crystal  space group  system  theory  calculated direct band gap [eV]  lab value
marcasite FeTe2  Pnnm  on the r2SCAN structure  LC-ωPBE  5.73  -
defect chalcopyrite CdIn2Te4  I-4  on the r2SCAN+rVV10 structure  B3LYP  1.92  smallest direct gap = 1.25 eV (293 K, unpolarized, optical absorption)